DFT results

formula  symmetry  functional  heat of formation [eV per atom]
Sc3LiAl2  P4/mmm, #123  LDA  -0.29
YAuOS  R-3m, #166  GAM  -1.48
ordered ScCuSTe0.5Se0.5  Cm, #8  r2SCAN+SOC  -1.30
ordered Ge0.8Sn0.2S0.2Se0.8  R3m, #160  HSE06  -0.21